crystal; space group; system; functional; result; observed
YCuZn(10-10) surface; P-62m; slab thickness = 18.3 Å; r²SCAN; workfunction 3.2 eV; -
Y2CuSe(100) surface; Cmcm; slab thickness = 11.6 Å; r2SCAN+D3(BJ); workfunction 2.8 eV; -
Ca3AsClBr2; P4/mmm; Sb_As center, substitution level 1/4; r²SCAN; energy of substitution 0.8 eV; -
Au3In3Sb(10-11) surface; R-3; slab thickness = 13.2 Å; r²SCAN; surface energy per unit area 0.5 J/m²; -
MgSnO3; Cmcm; -; HSE; calculated VBM–CBM gap 3.8 eV; MgSnO3 (phase not stated): optical gap 3.38 eV (film, direct allowed, spray-deposited from 1:1 Mg:Sn solution, annealed at 500 C, Tauc plot)
ScIn5N6; P3m1; neutral In vacancy (site 5 of 5), 36-atom cell; WC; "net magnetic moment of the simulation cell (spin only) 3 μB; highest spin magnetic moment among all atomic sites 0.756 μB"; -
ordered Hf1.5Zr0.5CSn; P3m1; V_C^× center (next to 6 Hf), relative to the pure elements, supercell of 32 atoms; MACE-MPA-0 (machine-learned potential); E_form 3.3 eV; -
IrSn2(311) surface; Fm-3m; slab thickness = 5.7 Å; r²SCAN; DOS within ~0.2 eV of E_F 0.522 states/eV per atom; -